Computed values

[GGA-PBE] Ni4LuP2 (P42/mnm, no. 136): D_calc = 8.80 g/cm^3, cohesive energy (E_coh) = 5.14 eV/atom, electronic density of states at the Fermi level N(E_F) = 0.71 per eV per atom
[r²SCAN+rVV10] In2PtBr6 (Fm-3m, no. 225): D_calc = 5.72 g/cm^3, cohesive energy (E_coh) = 2.82 eV/atom
[GGA-PBE] BeZrC (P63/mmc, no. 194): D_calc = 5.98 g/cm^3, ΔE vs. competing phases = 29 meV/atom, cohesive energy (E_coh) = 6.51 eV/atom, electronic density of states at the Fermi level N(E_F) = 0.11 per eV per atom
[r²SCAN+rVV10] iridium dioxide (P42/mnm, no. 136): D_calc = 11.78 g/cm^3, ΔE vs. competing phases = -245 meV/atom, cohesive energy (E_coh) = 5.42 eV/atom, electronic density of states at the Fermi level N(E_F) = 0.46 per eV per atom [experimental value: density = 11.66 g/cm³ (tetragonal), cohesive energy = 4.6736 eV per atom (tetragonal, 0 K)]